Crystal & Case & Method & Remark & Estimated residual outward kinetic energy of GaCl(OH)$_2$ after escape, for a recoil energy of 9.543 eV [eV] & Estimated residual outward kinetic energy of GaCl(OH)$_2$ after escape, for a recoil energy of 12.25 eV [eV] \\
\hline
rearranged form of amorphous InGaZnO4 with OH, then modified (added HCl: 1.7 per nm²) & recoil ejection of GaCl from the surface, kick along the outward normal to the group GaCl as a whole, which has 3 Ga-O bonds to the surface and whose Ga lies 1.71 Å below the highest atom, 1.16 nm² cell at 0 K & r2SCAN molecular dynamics & not checked against measurements; a learned potential made the glass & 0.77 & 3.47 \\